Computed values

Calculations on Ca₂MgAu₉Zn₂ (#21) with r2SCAN yield a CIE L* of 87, an a* (CIELAB colour) of -3, a b* of 6 and a C* of 7.

With r2SCAN, we obtain for YMg₁₁Al (#12) a CIE L* of 91, an a* (CIELAB colour) of 0.00, a b* of -1 and a C* of 1.

Calculations on Y₃Rh₂Sn (#123) with r2SCAN yield a CIE L* of 76, an a* (CIELAB colour) of -3, a b* of 3 and a C* of 4.

Calculations on Y₆RhP₂Se₃ (#12) with r2SCAN yield a CIE L* of 63, an a* (CIELAB colour) of -5, a b* of 1 and a C* of 6.

Calculations on Ba₂Cu₆P₅ (#139) with r2SCAN yield a CIE L* of 60, an a* (CIELAB colour) of 14, a b* of 12 and a C* of 18.

With r2SCAN, we obtain for Ca₂MgSn (#225) a CIE L* of 79, an a* (CIELAB colour) of -5, a b* of -9 and a C* of 10.

With r2SCAN, we obtain for Sc₄NbZn₅ (#123) a CIE L* of 76, an a* (CIELAB colour) of 1, a b* of 1 and a C* of 1.

With r2SCAN+rVV10, we obtain for BaSrSb2As2 (Pm) a CIE L* of 75, an a* (CIELAB colour) of -1, a b* of 8 and a C* of 8.